DFT results

Task: estimate the HSE06 result for Fe3Sb(PO4)6 in R3.
Answer: calculated band gap 0.00 eV

Q: What does r2SCAN give for TiAs2 (titanium diarsenide) in Pnma?
A: The calculated band gap is 0.00 eV.